Calculated properties

Ta12WO33 [C2]
functional: r2SCAN meta-GGA
volume: 13.8 Å³ per atom

SrNiSi2O6 [C2/c]
functional: r²SCAN+U
volume: 11.5 Å³ per atom